First-principles data

tetragonal Cs4TlI5 (I4) was studied in PBEsol (remark: doubtful), where its hole eff. mass (directional harmonic avg.) equals 2.216 m_e.
LuScNb2O8 (Cm) was studied in r2SCAN+D3(BJ)-ATM (remark: doubtful), where its hole eff. mass (directional harmonic avg.) equals 4.200 m_e.
monoclinic NaAgO2 (C2/c) was studied in PBEsol, where its hole eff. mass (directional harmonic avg.) equals 2.475 m_e.
Within vdW-DF3-opt1, rhombohedral SnGe2Si3N8 (R-3m) is found to have a hole eff. mass (directional harmonic avg.) of 1.178 m_e.
monoclinic Tl2MoO2S2 (C2/c) was studied in PBEsol, where its hole eff. mass (directional harmonic avg.) equals 0.854 m_e, its isotropic shear modulus μ (Hill approximation) equals 5.19 GPa, its Young's modulus (Voigt–Reuss–Hill average) equals 14.12 GPa, its Poisson's ratio (Hill) equals 0.359 and its polycrystalline longitudinal sound velocity equals 1.967 km/s.
hexagonal PbCdSSe (P6_3mc) was studied in SCAN, where its hole eff. mass (directional harmonic avg.) equals 0.789 m_e.
Within PBEsol, tetragonal HfTiSi2S8 (I-4m2) is found to have a hole eff. mass (directional harmonic avg.) of 0.964 m_e, an isotropic shear modulus μ (Hill approximation) of 45.78 GPa, a Young's modulus (Voigt–Reuss–Hill average) of 117.8 GPa, a highest zone-center phonon frequency of the computed cell of 597.7 cm^-1, a Poisson's ratio (Hill) of 0.287 and a polycrystalline longitudinal sound velocity of 6.359 km/s.
Within PBEsol, rhombohedral Zn2Ga3ScO8 (R-3m) is found to have a hole eff. mass (directional harmonic avg.) of 1.522 m_e, an isotropic shear modulus μ (Hill approximation) of 75.79 GPa, a Young's modulus (Voigt–Reuss–Hill average) of 199.0 GPa, a c11 of 293.4 GPa and a c12 of 125.4 GPa.
Within PBEsol, monoclinic PbZnSe2 (Cm) is found to have a hole eff. mass (directional harmonic avg.) of 0.393 m_e.
Within PBEsol, orthorhombic ThTeF2 (Pmmn) (remark: doubtful) is found to have a hole eff. mass (directional harmonic avg.) of 0.478 m_e.
Within r2SCAN+rVV10+SOC, rhombohedral CaHgBr2 (R-3m) is found to have a hole eff. mass (directional harmonic avg.) of 1.771 m_e.
Within r²SCAN, KNa2H3 (Immm) (remark: doubtful) is found to have a hole eff. mass (directional harmonic avg.) of 1.986 m_e.
MgIn2S4 (P-42m) was studied in BLYP (remark: doubtful), where its hole eff. mass (directional harmonic avg.) equals 0.635 m_e.
monoclinic Ba3SrAu2O4I2 (Cm) was studied in r²SCAN, where its hole eff. mass (directional harmonic avg.) equals 5.488 m_e, its highest zone-center phonon frequency of the computed cell equals 585.9 cm^-1 and its mixing energy relative to Ba2AuO2I and Sr2AuO2I in the R-3m structure equals 5.305 meV per atom.
Within r²SCAN, monoclinic Cu3ScAl2O6 (C2/m) (remark: doubtful) is found to have a hole eff. mass (directional harmonic avg.) of 3.221 m_e.
tetragonal YLuPSbO8 (I-4m2) was studied in PBEsol, where its hole eff. mass (directional harmonic avg.) equals 4.447 m_e, its isotropic shear modulus μ (Hill approximation) equals 51.78 GPa, its Young's modulus (Voigt–Reuss–Hill average) equals 138.4 GPa, its c11 equals 235.7 GPa and its c12 equals 60.27 GPa.
cubic LiZrIrSi (F-43m) was studied in WC, where its hole eff. mass (directional harmonic avg.) equals 0.666 m_e.
Within PBEsol, Cs2AgAuCd2Se4 (C2/m) is found to have a hole eff. mass (directional harmonic avg.) of 0.667 m_e, an isotropic shear modulus μ (Hill approximation) of 8.19 GPa, a Young's modulus (Voigt–Reuss–Hill average) of 21.57 GPa, a highest zone-center phonon frequency of the computed cell of 238.5 cm^-1, a mixing energy relative to CsAuCdSe2 and CsAgCdSe2 in the Cmme structure of -2.116 meV per atom and a Poisson's ratio (Hill) of 0.316.
Within HSE06, tetragonal BiInO2S (P4mm) (remark: doubtful) is found to have a hole eff. mass (directional harmonic avg.) of 0.825 m_e.
Within HLE17, rhombohedral BaPdH6 (R-3m) is found to have a hole eff. mass (directional harmonic avg.) of 0.666 m_e.
monoclinic Li2CaCd2Te4 (C2/m) was studied in PBEsol, where its hole eff. mass (directional harmonic avg.) equals 0.415 m_e.
tetragonal AuCd2AlS4 (I-42m) was studied in AK13 (remark: doubtful), where its hole eff. mass (directional harmonic avg.) equals 2.312 m_e.
Within rev-vdW-DF2, trigonal Hf3SSe5 (P3m1) is found to have a hole eff. mass (directional harmonic avg.) of 0.278 m_e.
Within r²SCAN, triclinic InPO2S2 (P1) is found to have a hole eff. mass (directional harmonic avg.) of 1.290 m_e.